First-principles data

Q: What does r²SCAN molecular dynamics give for one impact of a neutral 25 eV Ar atom on AlN(0001) with 3/4 ML NH2 and 1/4 ML NH3 on the Al top layer (normal incidence, trajectory passing 0.88 Å from a H atom 0.5 Å above the top and 0.77 Å from a H atom 0.3 Å above the top, slab at 0 K, depth measured down from the host's highest atom, negative above it) (remark: one trajectory, not a mean)?
A: The distance from the projectile to its nearest atom (at 1.2 fs) is 3.02 Å, the distance from the projectile to its nearest atom (at 7.1 fs) is 2.41 Å, the distance from the projectile to its nearest atom (at 13 fs) is 1.90 Å, the distance from the projectile to its nearest atom (at 20.4 fs) is 1.73 Å, the distance from the projectile to its nearest atom (at 35.5 fs) is 1.65 Å and the distance from the projectile to its nearest atom (at 71.1 fs) is 2.27 Å.

Q: What does HSE06 on r²SCAN geometries give for a Zn atom (bonded to 4 O at 1.95 to 2.07 Å) (the higher in coupling of 2 such) in amorphous In-Zn-O with In:Zn = 1:2 (pristine structure from quench run 6) (remark: such values missed their lab check; a learned potential made the glass)?
A: The quadrupole coupling C_Q of ⁶⁷Zn is 15.9 MHz.

Task: estimate the r²SCAN+rVV10 result for the reaction Si2H5* → SiH2* + SiH3* (decomposition of an adsorbed fragment; the group's SiH3 moves to a surface Ge atom that is three or more bonds from its site, and its Si atom bonds to a surface Ge atom that is two bonds from its site) at the two atoms of one dimer (Ge-Si2H5 and Ge-H) on otherwise adsorbate-free Ge(001)-(2×1) (lateral cell area of 2.56 nm²) (remark: not checked against measurements; a state with two lone dangling bonds may have a lower, spin-polarized form; other bonds change too; the reference surface relaxed to a lower form).
Answer: reaction energy 0.12 eV

Q: What does PBEsol ΔSCF on r²SCAN+rVV10 geometries give for a C atom (in CH3; bonded to 3 H, and to Ga of the surface) of reacted AlMe2Cl (split into CH3AlCl (on Ga and N) and CH3 (on Ga)) on pristine GaN (10-10) facet (adsorbate coverage of 1.01 per nm²) (remark: not checked against measurements; other products may be lower)?
A: The core-level C 1s binding-energy shift (relative to C bonded to 3 H and Al in gaseous AlMe2Cl) is -1.79 eV.